{"formula": "anti-K2NiF4-type Ca4P2O", "xc": "PET-OMAD-S (machine-learned potential)", "lowest Γ-point phonon frequency excluding acoustic modes (imaginary reported as negative) [cm-1]": 103.4}
{"formula": "InScO3", "sg": "R3c, no. 161", "xc": "PBEsol", "lowest Γ-point phonon frequency excluding acoustic modes (imaginary reported as negative) [cm-1]": 140.8}
{"formula": "SnSi3", "sg": "P3m1", "case": "+1.6% uniaxial strain along [11-20], other dimensions held", "xc": "LDA", "lowest Γ-point phonon frequency excluding acoustic modes (imaginary reported as negative) [cm-1]": 64.64}
{"formula": "BaHfNCl", "sg": "R3m, no. 160", "xc": "PET-MAD-S 1.6 (machine-learned potential)", "lowest Γ-point phonon frequency excluding acoustic modes (imaginary reported as negative) [cm-1]": 90.40}
{"formula": "Fe8PtNi3", "sg": "P-3m1, no. 164", "xc": "MACE-MPA-0 (machine-learned potential)", "lowest Γ-point phonon frequency excluding acoustic modes (imaginary reported as negative) [cm-1]": 20.97}
{"formula": "nitratine (sodium nitrate)", "case": "at 3 GPa", "xc": "PBE", "lowest Γ-point phonon frequency excluding acoustic modes (imaginary reported as negative) [cm-1]": 59.84, "direction-averaged optical dielectric constant": 2.314, "mean long-wavelength refractive index": 1.521, "optical anisotropy Δn (ne − no)": -0.238, "experimental value": "NaNO3 (nitratine, R-3c) at ambient pressure: refractive index = 1.5 (at 589 nm, mean refractive index); NaNO3 (nitratite, R-3c) at ambient pressure: size of the birefringence = 0.251 (at 589 nm, uniaxial negative)"}
{"formula": "ordered Cd0.5Hg0.5Se", "sg": "P-4m2, no. 115", "case": "-4.5% biaxial strain in the (001) plane, other dimensions held", "xc": "LDA", "lowest Γ-point phonon frequency excluding acoustic modes (imaginary reported as negative) [cm-1]": -30.71}
{"formula": "Zn5Se4Te", "sg": "Imm2", "xc": "PET-OMAD-S (machine-learned potential)", "lowest Γ-point phonon frequency excluding acoustic modes (imaginary reported as negative) [cm-1]": 46.20}
{"formula": "GeSiN2O", "sg": "Cc", "case": "+1% uniaxial strain along [010]", "xc": "PBEsol", "lowest Γ-point phonon frequency excluding acoustic modes (imaginary reported as negative) [cm-1]": 161.3, "direction-averaged optical dielectric constant": 3.705, "mean long-wavelength refractive index": 1.925}
{"formula": "L12 Ni3Ge", "xc": "PET-OMAD-S (machine-learned potential)", "lowest Γ-point phonon frequency excluding acoustic modes (imaginary reported as negative) [cm-1]": 173.0}
{"formula": "beta-lithium aluminide", "xc": "LDA", "lowest Γ-point phonon frequency excluding acoustic modes (imaginary reported as negative) [cm-1]": 284.8}
{"formula": "defect chalcopyrite HgGa2Se4", "sg": "I-4", "case": "+0.75% uniaxial strain along [001]", "xc": "PBEsol", "lowest Γ-point phonon frequency excluding acoustic modes (imaginary reported as negative) [cm-1]": 49.57}